Calculated properties

We ran r2SCAN on CNNbTi (space group R3m) and found that its density ρ is 6.64 g/cc, its cohesive energy Ec is 7.10 eV/atom and its density of states at the Fermi level is 0.335 per eV per atom.